We ran r2SCAN+rVV10 on a neutral Ni vacancy (12-fold site) in Ni6In2C (space group P4/mmm) (36-atom cell, from the pure elements) and found that its formation energy E_f is 0.7 eV.
When a neutral Se vacancy in Na2Ga2O2SSe (space group Pm) (32-atom cell, from the pure elements) is calculated with PET-OMAD-S (machine-learned potential), the formation energy E_f is 2.3 eV.
We ran DFT (PBEsol) on a neutral Mg-on-Li antisite in FrLiMgTe2 (space group I-4m2) (25-atom cell, from the pure elements) and found that its formation energy E_f is 1.7 eV.
When a neutral In-on-Sc antisite in Sc2Ru3In (space group Cmmm) (24-atom cell, from the pure elements) is calculated with r2SCAN meta-GGA, the formation energy E_f is 1.1 eV.
When a neutral In-on-Ga antisite defect (next to 4 Sb) in InGa3P2Sb2 (space group P-4m2) (vs. pure elements, 32 atoms/cell) is calculated with DFT-LDA (remark: doubtful: it includes the strain energy of another functional's geometry), the formation energy E_f is 0.2 eV.
We ran PET-OMat-S (machine-learned potential) on a neutral Mg-on-Ni antisite defect in Mg2Ni3Si Laves phase (vs. pure elements, 24 atoms/cell) and found that its formation energy E_f is 1.5 eV.
We ran r2SCAN meta-GGA on a neutral vacant Se site (6-fold site) in In6Se3S2 (space group C2/m) (vs. pure elements, 33 atoms/cell) and found that its formation energy E_f is 2.5 eV.
When a neutral vacant Te site in Rb2PbTe2 (space group Ibam) (vs. pure elements, 30 atoms/cell) is calculated with r2SCAN meta-GGA, the formation energy E_f is 2.4 eV.
When a neutral vacant Ge site (site 8 of 8) in SnGe2 (space group Pmm2) (24-atom host supercell, Sn-rich regime) is calculated with DFT (PBEsol), the formation energy E_f is 1.3 eV.
When a neutral vacant Ga site in Ir2ZnGa (space group Fm-3m) (vs. pure elements, 32 atoms/cell) is calculated with r2SCAN meta-GGA (remark: doubtful), the formation energy E_f is 3.5 eV.
When a neutral vacant Zn site (next to 4 Ir and 6 Zn) in CaIr4Zn8 (space group I4/mmm) (vs. pure elements, 26 atoms/cell) is calculated with DFT (PBEsol), the formation energy E_f is 2.0 eV.
When a neutral P-on-Al antisite (site 4 of 4) in Ga2Al4N5P (space group P3m1) (36-atom cell, from the pure elements) is calculated with r2SCAN meta-GGA, the formation energy E_f is 5.9 eV.